rVV10 predicts that CoAu2Ba2O2Se2 (No. 139) (on the lattice of Ba2Ag2CoO2Se2) has a net spin moment of 0.25 Bohr magnetons per atom.
DFT-HSE06 predicts that Cd8Al (I4/mmm) has an average DOS within approximately ±0.2 eV of the Fermi level of 0.297 states/eV per atom.
PET-MAD-S 1.6 (machine-learned potential) gives Zn2MgSe3 (No. 156) (remark: without LO-TO splitting) a highest-frequency Γ mode without LO–TO splitting of 318 cm-1.
HSE12s predicts that ordered Ge2.5Si0.5N4 (No. 216) has a calculated direct band gap of 3.442 eV.
SevenNet-0 (machine-learned potential) gives HfBi2MgO6 (No. 146) a formation energy from the elements of -2.24 eV atom⁻¹.
DFT-HSE06 predicts that TaKAs2 (No. 122) (-0.8% biaxial strain in the (001) plane) has a calculated direct band gap of 1.035 eV, a strain energy of 0.428 meV atom⁻¹ and a mean in-plane stress (negative in compression) of -0.251 GPa.
PBEsol+SOC gives ordered Cd1.5Hg0.5MnTe3 (No. 156) (remark: not the ground state) a highest spin moment of any atom of 4.304 Bohr magnetons and a maximum absolute site-resolved orbital moment m_orb of 0.023 Bohr magnetons.
DFT-PBEsol predicts that BaSrCrTaO6 (F-43m) (remark: not the ground state) has a CBM effective mass of 0.54 m_e.
MACE-MPA-0+D3(BJ) (machine-learned potential) predicts that BaSiSe3 (No. 12) has a formation energy from the elements of -1.16 eV atom⁻¹.
PET-MAD-S 1.6 (machine-learned potential) gives ZnCd2CaTe4 (No. 82) a frequency of the lowest Γ-point optical mode (negative values denote imaginary frequencies) of 41.64 cm-1, a mean κ_lat (T = 300 K) of 2.613 W/mK, a 300 K lattice thermal conductivity (LTC) transverse to the c axis of 2.769 W/mK, a lattice thermal conductivity parallel to c (300 K) of 2.301 W/mK and an average lattice thermal conductivity of the isotopically pure crystal at 300 K of 2.642 W/mK.
DFT-PBEsol predicts that AlPt5 (No. 123) has a volume of 14.7 A^3/atom.
DFT-r2SCAN gives Ni2ScSi2 (No. 139) a formation energy from the elements of -0.81 eV atom⁻¹.
DFT-PBEsol predicts that SnLuSbO6 (No. 149) has a static dielectric constant κ of 12.9.
OFR2 predicts that HfZrNi4B4 (Cmmm) (remark: doubtful: it includes the strain energy of another functional's geometry) has an excess enthalpy over a mechanical mixture of I4/mmm HfNi2B2 and I4/mmm ZrNi2B2 of 0.675 meV atom⁻¹.
DFT (LDA) predicts that NaMgAs (F-43m) has a formation energy from the elements of -0.58 eV atom⁻¹.
DFT-PBEsol predicts that PdNi2Si2 (No. 127) has an average DOS within approximately ±0.2 eV of the Fermi level of 0.158 states/eV per atom, a Voigt–Reuss–Hill shear modulus of 73.99 GPa, a Young's modulus (Voigt–Reuss–Hill average) of 198.3 GPa, a C11 of 330.7 GPa, a C12 of 149.6 GPa and a C13 of 161.5 GPa.
DFT-PBEsol gives PtAu (P-3m1) an average DOS within approximately ±0.2 eV of the Fermi level of 0.942 states/eV per atom, an average electron speed at the Fermi level of 4.362 10⁵ m/s, a Drude ħω_p (rms average over x, y and z) of 6.600 eV, a basal-plane Drude plasma energy ħω_p of 6.838 eV, a c-axis unscreened plasma energy of 6.096 eV and a ρ × λ (directional average) of 7.163 10⁻¹⁶ Ω m².
DFT-HSE06 gives Cr4MnCaSe8 (No. 216) a net spin moment of 1.21 Bohr magnetons per atom.
rev-vdW-DF2 predicts that TiTaCu2 (P-6m2) (remark: doubtful: it includes the strain energy of another functional's geometry) has a formation energy from the elements of 0.19 eV atom⁻¹.
GW (G₀W₀@r2SCAN) predicts that Ag2POF5 (Imm2) (on the lattice of Ag2AsOF5) has a calculated bandgap energy of 5.33 eV.
DFT-r2SCAN gives Pd an intrinsic resistivity at 300 K of 9.7 μΩ-cm. Measurements on it find a resistivity of 10.7 μΩ cm (293 K).
MACE-MPA-0+D3(BJ) (machine-learned potential) gives Be2C3 (No. 58) (remark: doubtful: it relaxed to a cell whose proportions differ from the given one's by over 8%) a frequency of the lowest Γ-point optical mode (negative values denote imaginary frequencies) of 202.4 cm-1.
PET-MAD-S 1.6 (machine-learned potential) gives ordered RbAl0.5Ga0.5Si0.5Ge0.5 (No. 8) a S-wave velocity of the polycrystalline material of 2.667 km s⁻¹ and an elastic Debye temperature θD of 282.8 K.
r2SCAN+rVV10 gives Cd6SSeTe4 (No. 156) a volume of 25.4 A^3/atom.